Simulation summary

| Compound | System | Functional | Remark | Ionization potential [eV] |
|---|---|---|---|---|
| Sn3GeSSe7 | freestanding sheet | DFT-PBEsol | doubtful | 5.91 |
| Cd2AsI | freestanding sheet | hybrid DFT (HSE06) | doubtful | 4.78 |
| ordered InSe0.5S0.5 | freestanding sheet | hybrid DFT (HSE06) | doubtful | 6.07 |
| WSe2 | freestanding sheet, strained +4% along both in-plane axes | rSCAN | - | 5.41 |
| GeS | freestanding sheet | HSE06@PBE | - | 5.52 |
| HfZrSnSe6 | sheet, +4.5% biaxial strain in its plane | rSCAN | - | 6.45 |
| V2MoO8 | freestanding sheet | DFT-PBE | doubtful | 8.41 |
| InGaSSe | sheet, -1% uniaxial strain along a shortest lattice vector | HSE03 | - | 6.30 |
| InTe | freestanding sheet, strained +2% along both in-plane axes | r2SCAN+rVV10 | - | 5.61 |
| PbBr2 | freestanding sheet | r2SCAN+rVV10 | - | 7.28 |
| ordered Hf0.5Ti0.5S3 | freestanding sheet | DFT-PBEsol | doubtful | 5.75 |
| ordered SnS1.5Se0.5 | freestanding sheet | DFT-PBEsol | doubtful | 6.41 |